First-principles data

M06-SX gives triclinic ordered BaCu₂SnSe₀.₅S₂.₅Te [P1, #1] a computed lowest direct band-gap energy E_dir of 1.980 eV.